DFT results

SevenNet-0 (machine-learned potential) predicts that orthorhombic In2Ir2MgNiTi3 (Amm2) has a B_0 of 127 GPa.

PET-OMAD-S (machine-learned potential) gives orthorhombic AsCNb3 (Cmcm) (lattice fixed to that of V3CAs) a B_0 of 520 GPa.

PBEsol gives cubic Co2Ir (Fd-3m) a B_0 of 273 GPa.

r2SCAN gives tetragonal C4Hf3Mo (I4/mmm) a B_0 of 268 GPa.

PET-OMat-S (machine-learned potential) predicts that Ag2CdSiSe2Te2 (Cm) has a B_0 of 42 GPa.

r2SCAN gives rhombohedral Cu2PdZn2 (R-3m) a B_0 of 147 GPa.

SevenNet-l3i5 (machine-learned potential) predicts that monoclinic Ba2GaMg6Si2 (Cm) has a B_0 of 36 GPa.

PBEsol predicts that orthorhombic Co4Pt2TaTi (Pmm2) has a B_0 of 248 GPa.

MACE-MPA-0+D3(BJ) (machine-learned potential) predicts that IrSeSO8 (Cm) has a B_0 of 12 GPa.

PET-MAD-S 1.6 (machine-learned potential) gives cubic CdY (Pm-3m) a B_0 of 65 GPa.

MACE-MPA-0 (machine-learned potential) gives trigonal Al2CuRh3 (P3m1) a B_0 of 158 GPa.

PBEsol gives monoclinic Ag2Au6Mn (C2/m) a B_0 of 154 GPa.

PET-OMat-S (machine-learned potential) predicts that hexagonal CCoGaMo (P63mc) has a B_0 of 181 GPa.

SevenNet-l3i5 (machine-learned potential) predicts that YAuOS (Cmme) has a B_0 of 95 GPa.

r2SCAN predicts that trigonal Cu2LiP2Yb (P-3m1) has a B_0 of 93 GPa.

MACE-MPA-0+D3(BJ) (machine-learned potential) predicts that hexagonal AlGaO7Zn4 (P63/mmc) has a B_0 of 161 GPa.

r2SCAN predicts that tetragonal AgBr5ClCs2Ge (I4mm) has a B_0 of 29 GPa.

PET-MAD-S 1.6 (machine-learned potential) gives monoclinic Ta7Ti3 (C2/m) a B_0 of 129 GPa.

SevenNet-l3i5 (machine-learned potential) gives hexagonal MoPt7 (P-6m2) a B_0 of 259 GPa.

rVV10 gives trigonal PtS2Se4Zr2 (P3m1) a B_0 of 39 GPa.

r2SCAN predicts that tetragonal FeIr3Nb4 (I4/mmm) has a B_0 of 259 GPa.

HSE06 predicts that orthorhombic GaNNb3 (Cmcm) has a B_0 of 227 GPa.

PET-OMat-S (machine-learned potential) gives TiMnIrNi (P42/mmc) a B_0 of 168 GPa.

PBEsol gives Re3Pt12Cu (P4/mmm) a B_0 of 299 GPa.